Computed values

crystal	case	theory	remark	bond dissociation energy D_0 [eV]
H atom loss from gaseous Ru(O)H to form RuO	-	ωB97M-V//ωB97X-D3(BJ)	not checked against measurements	2.79
F atom loss from gaseous PdOF to form PdO	-	B2GP-PLYP-D3(BJ)//ωB97X-D3(BJ)	not checked against measurements	3.87
the gas-phase dissociation FeCp(SiH3)(CO) → FeCp(CO) + SiH3	-	PBE0-D3(BJ)//ωB97X-D3(BJ)	not checked against measurements	1.90
gas-phase dissociation AcOEt → CH3CHOC(O)CH3 + H	parent molecule: ethyl acetate	B2GP-PLYP-D3(BJ)//ωB97X-D3(BJ)	not checked against measurements	4.04
gas-phase dissociation SbMe2(NCO) → SbMe2 + NCO	-	ωB97M-V//ωB97X-D3(BJ)	not checked against measurements	3.49
the gas-phase dissociation SiMe2(NEtMe) → SiMe2 + NEtMe	-	CCSD(T)//ωB97X-D3(BJ)	not checked against measurements	2.89
gas-phase dissociation MgMeCl → MgCl + CH3	-	r²SCAN-D4//ωB97X-D3(BJ)	not checked against measurements	2.46
the gas-phase dissociation BCl2(SMe) → BCl(SMe) + Cl	-	CCSD(T)//ωB97X-D3(BJ)	not checked against measurements	5.02
I atom loss from gaseous CHClI to form CHCl	-	B2GP-PLYP-D3(BJ)//ωB97X-D3(BJ)	not checked against measurements; a ground state's spin is unsure	2.42
Cl atom loss from gaseous SiHClBr₂ to form SiHBr₂	-	CCSD(T)//ωB97X-D3(BJ)	not checked against measurements	4.61
gas-phase dissociation CoMe(CO)2 → Co(CO)2 + CH3	-	r²SCAN-D4//ωB97X-D3(BJ)	not checked against measurements; the double hybrid and the other functionals disagree	1.78
F atom loss from gaseous C₂F₅ to form C₂F₄	parent molecule: pentafluoroethyl radical	CCSD(T)//ωB97X-D3(BJ)	not checked against measurements	3.10
I atom loss from gaseous SiHBrI to form SiHBr	-	PBE0-D3(BJ)//ωB97X-D3(BJ)	not checked against measurements	2.14
gas-phase dissociation GeMe3(NSi2H6) → GeMe3 + NSi2H6	-	r²SCAN-D4//ωB97X-D3(BJ)	not checked against measurements	3.88
gas-phase dissociation AlCl2(dmae) → AlCl(dmae) + Cl	dmae: 2-dimethylaminoethoxo	B2GP-PLYP-D3(BJ)//ωB97X-D3(BJ)	not checked against measurements	5.38
gas-phase dissociation Mo(NtBu)2Cl → Mo(NtBu)2 + Cl	-	B2GP-PLYP-D3(BJ)//ωB97X-D3(BJ)	not checked against measurements; spin-contaminated; a ground state's spin is unsure	4.81
the gas-phase dissociation Hmmp → (CH3)2COH + CH2OMe	parent molecule: 1-methoxy-2-methyl-2-propanol	PBE0-D3(BJ)//ωB97X-D3(BJ)	not checked against measurements	3.30
the gas-phase dissociation Rh(OMe)3 → Rh(OMe)2 + OCH3	-	B2GP-PLYP-D3(BJ)//ωB97X-D3(BJ)	not checked against measurements	2.48
ZrF₂(OH)₂(g) dissociating to ZrF₂(OH)(g) and OH(g)	-	ωB97M-V//ωB97X-D3(BJ)	not checked against measurements	5.48
the gas-phase dissociation As(iPr)Cl2 → AsCl2 + iPr	-	PBE0-D3(BJ)//ωB97X-D3(BJ)	not checked against measurements	2.41
Cl atom loss from gaseous TaOCl₂ to form TaOCl	-	CCSD(T)//ωB97X-D3(BJ)	not checked against measurements; a ground state's spin is unsure; lacks the spin-orbit correction	5.34
O atom loss from gaseous MoOF to form MoF	-	CCSD(T)//ωB97X-D3(BJ)	not checked against measurements; some of this molecule's thresholds have a large triples correction	6.62
F atom loss from gaseous AsHF to form AsH	-	r²SCAN-D4//ωB97X-D3(BJ)	not checked against measurements	4.24
Cl atom loss from gaseous SiHClBr to form SiHBr	-	PBE0-D3(BJ)//ωB97X-D3(BJ)	not checked against measurements	3.50
gas-phase dissociation Zr(NMe2)(OH)2 → Zr(OH)2 + NMe2	-	ωB97M-V//ωB97X-D3(BJ)	not checked against measurements; a ground state's spin is unsure	4.04
F atom loss from gaseous RuF(CO)₄ to form Ru(CO)₄	-	ωB97M-V//ωB97X-D3(BJ)	not checked against measurements	3.59
O atom loss from gaseous Nb(O)H to form NbH	-	r²SCAN-D4//ωB97X-D3(BJ)	not checked against measurements	7.60
gas-phase dissociation GeMe2(OH)2 → GeMe2(OH) + OH	-	B2GP-PLYP-D3(BJ)//ωB97X-D3(BJ)	not checked against measurements	4.61
the gas-phase dissociation Al(NH3) → Al + NH3	-	PBE0-D3(BJ)//ωB97X-D3(BJ)	not checked against measurements; a structure keeps a stray imaginary mode	0.57
the gas-phase dissociation ZnEt2(PMe3) → ZnEt2 + PMe3	-	ωB97M-V//ωB97X-D3(BJ)	not checked against measurements	0.34
gas-phase dissociation GaH3(thf) → GaH3 + THF	thf: tetrahydrofuran	r²SCAN-D4//ωB97X-D3(BJ)	not checked against measurements	0.75
Cl atom loss from gaseous RhCl(CO) to form Rh(CO)	-	CCSD(T)//ωB97X-D3(BJ)	not checked against measurements; a ground state's spin is unsure	3.28